First-principles data

PBEsol predicts that the N1 Zn1 Zr2 (100) surface in No. 63 (4.9 Å slab) has a surface energy of 2.2 J/m².
PET-OMAD-S (machine-learned potential) predicts that the (10-10) surface of Pt3B2 in R-3c (6.8 Å film) has a surface energy of 1.9 J/m².
PBEsol predicts that Ca2 Ru1 Zn6 in No. 164 has a bulk modulus of 72 GPa.
PET-OMAD-S (machine-learned potential) gives Sn substituting for Si (next to 2 Ge and 2 Si) in GeSi2 in P2/m (1 in 16) a substitution energy of 0.5 eV.